chlorine incorporated in place of oxygen in an amorphous In-Zn-O network (In-to-Zn ratio of 5 to 1), at an O site with original In–O bond lengths of 2.04, 2.11 and 2.15 Å | DD-PBE0 (remark: a learned potential made the glass; not checked against measurements; one site in one model) | Fermi level, counted upwards from the conduction band minimum, at which the ion takes two electrons and parts into a neutral O vacancy and a distant ion (charge +1): 0.62 eV
chlorine substituting for oxygen in amorphous indium gallium zinc oxide (In:Ga:Zn = 1:1:4), at an O site with original bond lengths of 1.85 and 1.85 Å (Ga–O) and 1.92 Å (Zn–O) | HSE06 (relaxed in HSE06) (remark: a learned potential made the glass; not checked against measurements; one site in one model) | Fermi level, counted upwards from the conduction band minimum, at which the ion takes two electrons and parts into a neutral O vacancy and a distant ion (charge +1): 0.11 eV
F occupying the oxygen site in underdense a-InGaZnO4 (ρ = 4.75 g cm⁻³), at an O site with original In–O bond lengths of 2.11, 2.14 and 2.26 Å | DFT-HSE06 (remark: a learned potential made the glass; not checked against measurements; one site in one model) | Fermi level, counted upwards from the conduction band minimum, at which the ion takes two electrons and parts into a neutral O vacancy and a distant ion (charge +1): 0.25 eV
F on O's site in amorphous In-Ga-Zn oxide (In:Ga:Zn = 1:1:2), at an O site originally bonded to Ga at 1.86 Å, Ga at 1.88 Å, Zn at 1.99 Å | DFT-r2SCAN (remark: a learned potential made the glass; not checked against measurements; one site in one model) | Fermi level, counted upwards from the conduction band minimum, at which the ion takes two electrons and parts into a neutral O vacancy and a distant ion (charge +1): 0.74 eV
fluorine incorporated in place of oxygen in an amorphous Ga-Zn-O network (Ga-to-Zn ratio of 2 to 1), at an O site with original Ga–O bond lengths of 1.87, 1.90 and 1.94 Å | HISS (remark: a learned potential made the glass; not checked against measurements; one site in one model) | Fermi level, counted upwards from the conduction band minimum, at which the ion takes two electrons and parts into a neutral O vacancy and a distant ion (charge +1): -0.27 eV
F on O's site in amorphous In-Ga oxide (In:Ga = 1:5), mean over sites | HISS (remark: a learned potential made the glass; not checked against measurements) | Fermi level, counted upwards from the conduction band minimum, at which the ion takes two electrons and parts into a neutral O vacancy and a distant ion (charge +1): 0.13 eV
fluorine substituting for oxygen in amorphous indium gallium zinc oxide (In:Ga:Zn = 2:1:3), mean across sites | DFT-r2SCAN (remark: a learned potential made the glass; not checked against measurements; some of the neutral vacancies are shallow in r2SCAN, and may ionise in a larger cell) | Fermi level, counted upwards from the conduction band minimum, at which the ion takes two electrons and parts into a neutral O vacancy and a distant ion (charge +1): 0.87 eV
chlorine substituting for oxygen in amorphous indium gallium zinc oxide (In:Ga:Zn = 1:4:1), O site, original bond lengths 1.82 Å (Ga), 1.96 Å (Zn), 2.08 Å (In) | HSE06 (relaxed in HSE06) (remark: a learned potential made the glass; not checked against measurements; one site in one model) | Fermi level, counted upwards from the conduction band minimum, at which the ion takes two electrons and parts into a neutral O vacancy and a distant ion (charge +1): 0.17 eV